Compound & Case & Theory & Remark & Result \\
\hline
cobalt atom replacing nickel at the Σ3 [1-10](112) symmetric tilt grain boundary in NiAl of CsCl type & one segregated atom for every 0.80 nm² of boundary & RPBE & not checked against measurements & lowest segregation energy, referenced to a substitutional site in bulk NiAl (negative values favour segregation) -0.02 eV \\
P substituting for Ni at the coincidence interface of NiAl(110) with bcc Ta(110) & substituting on the most compressed Ni site, one solute atom per 0.70 nm², matched at 2:3 surface cells, rotated by 0°, Ta strained by 0.1% and 0.1% & r2SCAN & not checked against measurements; an idealized interface, with no sites tried inside the Ta & E_seg relative to a substitutional site in bulk NiAl (negative if bound) 0.07 eV \\
S on the Ni site at the coincidence interface between NiAl(110) and O-terminated α-quartz SiO2(0001) & solute on an Ni site 0.3 Å from the interface, one per 1.74 nm², 15:8 cell match, 30° rotation, SiO2 strain 2.9% and 0.8% & r2SCAN & not checked against measurements; an idealized interface, with no sites tried inside the SiO2; the partner has distorted; the solute relaxes over 1 Å off that site & E_seg relative to a substitutional site in bulk NiAl (negative if bound) -3.13 eV \\
P substituting for Ni at the coincidence interface of NiAl(110) with Ta-terminated WC-type TaN(0001) & A = 1.51 nm² per solute, coincidence lattice of 13:20 surface meshes, azimuthal rotation 16.1°, TaN strained by 1.5% and -0.6% & PBEsol & not checked against measurements; an idealized interface, with no sites tried inside the TaN & lowest segregation energy, referenced to a substitutional site in bulk NiAl (negative values favour segregation) -1.91 eV \\